DFT results

Hf2Au4N (space group P-3m1) (no spin) was studied in r²SCAN, where its ρ equals 16.08 g/cm3, its E_coh equals 5.13 eV per atom and its DOS at EF equals 0.399 per eV per atom.
Within r²SCAN, cubic Ti2FeCo3Ga2 (space group No. 224) is found to have a ρ of 7.91 g/cm3, an energy above the lowest-energy combination of other phases of 18 meV per atom, an E_coh of 4.67 eV per atom and a DOS at EF of 0.30 per eV per atom.